{"formula": "Mg6NiO8", "sg": "Cmmm", "xc": "r2SCAN meta-GGA", "net moment [μB/atom]": 0.00}
{"formula": "orthorhombic Ba₈Sr₂₃MnO₃₂", "sg": "Pmmm, #47", "xc": "PBE0", "remark": "the magnetic order is undecided", "net moment [μB/atom]": 0.08}
{"formula": "orthorhombic HfRhGe₂", "sg": "Pbam, #55", "xc": "r2SCAN meta-GGA", "net moment [μB/atom]": 0.00}
{"formula": "cubic NaRh₂Sb", "sg": "Fm-3m, #225", "xc": "r2SCAN+rVV10", "net moment [μB/atom]": 0.00}
{"formula": "orthorhombic Ca₃Cu₁₁", "sg": "Immm, #71", "xc": "r2SCAN+rVV10", "net moment [μB/atom]": 0.00}
{"formula": "alpha-Zn3P2", "sg": "P42/nmc", "xc": "r2SCAN+rVV10", "net moment [μB/atom]": 0.00}
{"formula": "Co2AlSn", "sg": "Fm-3m", "xc": "r2SCAN meta-GGA", "net moment [μB/atom]": 0.36}
{"formula": "In18TiMo2O36", "sg": "P1", "xc": "r2SCAN meta-GGA", "remark": "the magnetic order is undecided", "net moment [μB/atom]": 0.04}
{"formula": "orthorhombic YRuO₃", "sg": "Pnma, #62", "xc": "r2SCAN meta-GGA", "net moment [μB/atom]": 0.00}
{"formula": "tetragonal CaNi₂As₂", "sg": "I4/mmm, #139", "xc": "r2SCAN+rVV10", "net moment [μB/atom]": 0.00}
{"formula": "monoclinic Na₃LiHf₂S₆", "sg": "C2/m, #12", "xc": "HSE06 hybrid DFT", "net moment [μB/atom]": 0.00}
{"formula": "tetragonal Ba₇Pb(O₂)₈", "sg": "I4mm, #107", "xc": "PBE0", "net moment [μB/atom]": 0.00}
{"formula": "Sc2VAl3", "sg": "R-3m", "xc": "r2SCAN meta-GGA", "net moment [μB/atom]": 0.00}
{"formula": "orthorhombic Ba₂YInTe₅", "sg": "Cmc2₁, #36", "xc": "HSE06 hybrid DFT", "net moment [μB/atom]": 0.00}
{"formula": "SrTi7Co16Ge8", "sg": "Fm-3m", "xc": "r2SCAN meta-GGA", "net moment [μB/atom]": 0.44}
{"formula": "orthorhombic Ba₂SiO₄", "sg": "Pnma, #62", "xc": "HSE06 hybrid DFT", "net moment [μB/atom]": 0.00}